According to LAK with a full core hole on r²SCAN geometries, an O atom (of a hydroxyl; neighbours Zn at 1.99 Å (which has 4 O), Zn at 2.00 Å (4 O), Zn at 2.15 Å (4 O); H at 0.987 Å; 0.99 Å from the defect) at interstitial H (charge +1; as a hydroxyl; nearest metals Zn at 2.3 Å, Zn at 2.5 Å, Zn at 2.5 Å, In at 2.6 Å and Zn at 2.7 Å) in amorphous In-Zn oxide (In:Zn = 1:2) (1 eV broadening, energy scale calibrated to ZnO's measured peak) (remark: not checked against measurements; a learned potential made the glass) has an O K-edge absorption cross section at the 1st of 4 peaks of 1.00 Mb, a maximum cross-section σ$_{max}$ of O K-edge absorption peak 2 of 4 of 1.12 Mb, a maximum cross-section of the 3rd of 4 peaks in the O K-edge absorption spectrum of 0.50 Mb and an O K-edge absorption cross section at the 4th of 4 peaks of 0.47 Mb.
According to DD-r²SCAN, the $\mathrm{Nb_{Al}}$ defect in alpha-Al$_2$O$_3$ (space group R-3c, rhombohedral) (overall spin moment 1 μB when the defect charge is +1, 2 μB when it is 0) (remark: such barriers missed their lab check, and real ones can be far lower) has an electron capture barrier E$_b$ (classical, CCD, initial charge state q = +1) of 2.15 eV and a Marcus electron-capture barrier, q = +1 of 2.16 eV.
According to optB88-vdW//rev-vdW-DF2, the reaction Ni(CO)$_4$* → Ni(CO)$_3$* + CO* on Al/Ni-terminated NiAl(110) precovered with 4.3 CO per nm² (0.94 nm² of surface per periodic cell) (remark: the same calculation in rev-vdW-DF2 missed its lab check on clean surfaces' barriers; an adsorbed state may be short-lived; it may split as it lands) has a transition-state energy relative to the adsorbed reactant of 0.01 eV.
At the r²SCAN+rVV10 level, CHF$_3$ on an unpassivated rutile SnO$_2$(110) surface (molecular adsorbate, areal density 0.78 nm⁻²) (remark: not checked against measurements; depends on the slab's thickness) shows an electronic adsorption energy ΔE$_{ads}$, exothermic negative of -0.78 eV.
At the DFT (r2SCAN) level, $\mathrm{Si_{Ga}}$–$\mathrm{F_{i}}$ in ZnGaInO$_4$ (space group P2/m, monoclinic) (ordered cations, spin moment of 1 μB in the +1 charge state and 0 μB in the 0 charge state, with the 0 state in a metastable geometry) (remark: the same atoms are lower as another defect; one vibration describes it poorly; one charge would lose its carrier to a band; such values missed their lab check) shows a ħΩ (charge +1, +1/0 configuration coordinate) of 16 meV, a Huang–Rhys S of the final charge state 0 after a vertical transition at the geometry of charge state +1 of 38, a ħΩ (charge 0, +1/0 configuration coordinate) of 33 meV and a 0 K emission peak width (FWHM) for capture of a CBM electron by the +1 charge state of 0.35 eV.
At the HSE06 ΔSCF on r²SCAN geometries level, Cl on S's site next to Nb on W's site in 2H-WS2 (space group P63/mmc) (2H polytype, at the measured lattice, charge 0, atom: S with 2 W at 2.40 Å and 1 Nb at 2.44 Å, 2.4 Å from the defect) (remark: such values missed their lab check, which had only other elements) shows a S 2p core-level shift relative to the perfect crystal of -0.30 eV.
At the vdW-DF2 level, CO adsorbed on the clean IrO$_2$(110) surface (molecular adsorbate, areal density 0.83 nm⁻²) (remark: the same calculation in r2SCAN+rVV10 missed its lab check; the thin slab distorts) shows an electronic adsorption energy ΔE$_{ads}$, exothermic negative of -1.94 eV.
According to transition-state theory on RPBE//r²SCAN+rVV10, the reaction Ge2H6(g) → Ge2H5* + H* (dissociative adsorption; Ge2H5 goes to the Ge adatom and H to the Ge rest atom) at an adatom and the nearest rest atom (bare Ge and bare Ge) on clean Ge(111) 2×2 surface with Ge adatoms (cell cross-section 1.66 nm² parallel to the surface) (remark: r2SCAN+rVV10 missed its lab check on barriers; a lower path may exist) has a log10 of the gas-surface reaction rate in s⁻¹ per free site at a reactant gas pressure of 1 Torr and 300 °C of -8.5, a log10 of the gas-surface reaction rate in s⁻¹ per free site at a reactant gas pressure of 1 Torr and 400 °C of -6.9 and a log10 of the gas-surface reaction rate in s⁻¹ per free site at a reactant gas pressure of 1 Torr and 500 °C of -5.7.
According to DFT (r2SCAN), N on O's site next to a vacancy of O in Cu2O (space group Pn-3m) (charge -1, Cs but nearly C3v symmetry, local vibrational mode: the 2nd highest of 3) (remark: its lab check passed, but had no case like this; the structure may be metastable in r2SCAN) has an ω$_{harm}$ of 699 cm⁻¹ and a harmonic vibrational frequency with the defect's ¹⁴N replaced by ¹⁵N of 681 cm⁻¹.
According to one-shot HSE06 on r²SCAN+rVV10 orbitals and geometries, a free-standing ZrO$_2$ slab (parent phase: monoclinic P21/c, orientation: (-111), cation layers: 6) (bare, doped with 1 Nb for Zr and 1 N for O per 44 Å² cell, dopants in the middle layers) (remark: not checked against measurements) has a ΔE$_{sol}$ for host + monoclinic NbON → Nb-doped host + monoclinic ZrO$_2$ of 0.582 eV per Nb.
According to PBEsol on r²SCAN geometries, the $\mathrm{Hf_{Ru}}$ defect in AlRu (space group Pm-3m, cubic) (chemical-potential range limited by precipitation of the pure elements or by vacancies forming spontaneously, without other compounds as competing phases) (remark: not checked against measurements) has a solution energy of Hf under Ru-rich conditions, relative to bulk Hf of 0.39 eV and a solution energy of Hf under Al-rich conditions, relative to bulk Hf of -0.86 eV.
According to DFT (r2SCAN), C in place of Si at the CoSi(001) (B20)/TaN(0001) (WC-type, Ta-terminated) coincidence interface (solute coverage 1 atom per 1.54 nm², 8:21 coincidence cell, 0° rotation, TaN strained -0.5% and -1.5%) (remark: this method missed its lab check; an idealized interface, with no sites tried inside the TaN; r2SCAN probably overstates its magnetism; may not be fully relaxed; the host has moments that may be an artifact; the interface was relaxed in a higher electronic state; the conductor would break within itself first) has a Rice-Wang change in work of separation per solute atom, solute on the CoSi fracture surface (negative if embrittling) of 1.28 eV and a change in ideal work of separation per unit area on solute segregation, solute remaining on the CoSi surface of 0.13 J m-2.
At the DFT (r2SCAN) level, a V_O complex with 2 N replacing 2 neighboring O, near the a-HfO$_2$/a-In$_2$O$_3$ interface (1.3 Å into the a-In$_2$O$_3$ from interface 1) (remark: one site in one model; one charge is only metastable; the glass itself may hold the carrier; the defect moves or rebonds away from this site; an unsure charge correction; the same calculation in HSE06 missed its lab check) shows an E(+5/+2) − E$_V$, with E$_V$ of amorphous In$_2$O$_3$ of 1.21 eV.
At the hybrid DFT (HSE06) level, $\mathrm{O_{i}}$–$\mathrm{O_{i}}$ in polar orthorhombic HfO$_2$ (space group Pca2$_1$, orthorhombic) (charge +1, spin 1/2, about C1 symmetry, nucleus: O with 3 Hf at 2.07 to 2.16 Å, 2.63 Å from the atom with the most spin) (remark: this charge is never the stable one; the electron may be partly the host's own) shows a ¹⁷O isotropic hyperfine coupling constant of -5.22 MHz, an electron–nuclear dipolar coupling constant T for ¹⁷O (A∥ = A$_{iso}$ + 2T) of -3.43 MHz, a ¹⁷O quadrupole coupling constant of 2.30 MHz, an asymmetry parameter of the electric-field-gradient (EFG) tensor of 0.30, a Voronoi spin population of the atom of 0.018 electrons and a site-projected net spin of s character (PAW sphere) of 0.001 electrons.
At the ωB97X-D3(BJ) level, the gas-phase ligand exchange Ir(Me-amd)(CO)2 + SiH3N(CH3)2 → Ir(N(CH3)2)(CO)2 + SiH3N(C(CH3)(NCH3))(CH3) (Me-amd: N,N'-dimethylacetamidinate) shows a length of the first reactant's iridium–nitrogen bond undergoing reaction of 2.08 Å, a Mayer bond order of the reacting Ir-N bond in the first reactant of 1.02, an atomic charge of Ir in the first reactant from Hirshfeld population analysis of 0.06 e, a separation between the Si and N atoms of the second reactant's reacting bond of 1.72 Å, a Mayer bond order in reactant 2 of the Si–N bond involved in the reaction of 1.11 and a Hirshfeld atomic charge q(Si) in the second reactant of 0.34 e.
At the DFT (PBEsol) level, the band of the Si-O stretch of OH bonded to Si (mixed with the motion of the slab's own bonds; bend of OH bonded to Si; the higher in wavenumber of 2 such; 5 modes per cell) at the reacting site after the step O-H* + HfCp2Cl2 → O-Hf(C5H5)2Cl* + HCl on low-cristobalite SiO$_2$(101) (single-silanol coverage: 4.9 nm⁻²) (cell covering 1.6 square nanometres) (remark: the product may have lower forms) shows an average interatomic distance in the bonds that stretch of 1.630 Å.
According to r²SCAN on PBEsol geometries, Si randomly substituted for Al in Al$_2$Cu (space group I4/mcm, tetragonal) (2.9 defects per 100 lattice sites, i.e. 4% of the Al sublattice) has an approximate Cu share of the projected DOS at the Fermi level of 54 %, an approximate Al share of the projected DOS at the Fermi level of 43 % and an approximate Si share of the projected DOS at the Fermi level of 3 %.
According to DD-PBE0 on HSE06 geometries, Ga on As's site next to S on As's site in zinc-blende GaAs (space group F-43m) (charge +1, spin 1, about Cs symmetry, nucleus: As with 4 Ga at 2.45 to 2.47 Å, 4.01 Å from the atom with the most spin, mean of 2 alike) (remark: the ground state is unsure) has a ⁷⁵As NQCC of 16.7 MHz and a Voronoi spin population of the atom of 0.063 electrons.
According to r²SCAN+rVV10, a surface O atom (bonded to H and Zr; accepting an H bond from O; 0.3 Å above the adsorbate-free surface's top heavy atom) beside intact adsorbed CO2 on hydroxylated m-ZrO$_2$(-111) at a bridging OH coverage of 4.5 nm⁻² (surface coverage 0.75 nm⁻²) (remark: a bond of the surface opens) has an O–H bond length of 0.96 Å, an O–Zr bond length of 2.02 Å and an accepted H-bond length (H···acceptor, O donor) of 1.97 Å.
According to DD-PBE0 on HSE06 geometries, Re on Ga's site in β-Ga2O3 (space group C2/m) (charge +3, spin 1/2, on the Ga site with 6 O at a mean 2.00 Å, about Cs symmetry, nucleus: Ga with 6 O at 1.89 to 2.16 Å, 3.17 Å from the atom with the most spin, mean of 2 alike) (remark: the isotropic part lacks core polarization) has an isotropic hyperfine parameter a(⁶⁹Ga) of 102 MHz and a ⁶⁹Ga anisotropic hyperfine parameter b (A∥ = a + 2b) of 4.28 MHz.
At the harmonic transition-state theory on RPBE//rev-vdW-DF2 level, the reaction MoO$_2$Cl$_2$* + SiI$_3$* → MoO$_2$Cl* + SiClI$_3$* on Si-terminated hexagonal MoSi$_2$(10-11) (remark: the surface itself rearranges; an adsorbate has partly split; a lower path, on which other bonds change too, may exist) shows a log10(k$_f$/s⁻¹) at 200 °C, per site at unit coverages of -4.1, a log10(k$_f$/s⁻¹) at 300 °C, per site at unit coverages of -1.1 and a log10(k$_f$/s⁻¹) at 400 °C, per site at unit coverages of 1.0.
At the hybrid DFT (HSE06) level, interstitial O in amorphous In-Ga-Zn oxide (In:Ga:Zn = 2:3:1) (at a site where it rests at charge 0 as a peroxide ion, with O bonded to Ga at 1.90 Å, In at 2.16 Å, and O bonded to Ga at 1.94 Å, Zn at 2.18 Å) (remark: a learned potential made the glass; not checked against measurements, and a related check on crystals missed; the RPA puts such levels lower in energy; one site in one model; includes a lasting rearrangement of the glass) shows a trap depth E$_c$ − E$_t$ (0/−2) of 1.38 eV.
At the DFT (r2SCAN) level, interstitial O near the interfaces of the Hf$_{0.5}$Zr$_{0.5}$O$_2$/SiO$_2$ stack on Si(001) (0.3 Å into the amorphous Hf0.5Zr0.5O2 from interface 2, the first interface of SiO2 with Hf0.5Zr0.5O2, bonded to 1 Hf + 1 O + 1 Zr at charge 0, bonded to 1 Si + 1 Zr at charge -2) (remark: one site in one model; shallow levels aren't counted; the defect moves or rebonds away from this site) shows a stable charge q for E$_V$ ≤ E$_F$ ≤ E$_C$ of Si of -2 e.
At the HSE06-D3//r²SCAN+rVV10 level, O$_3$ on GaN(10-10) where each outermost Ga holds one OH and each outermost N holds one H (molecular adsorbate, areal density 1.01 nm⁻²) (remark: not checked against measurements) shows an electronic adsorption energy ΔE$_{ads}$, exothermic negative of -0.27 eV.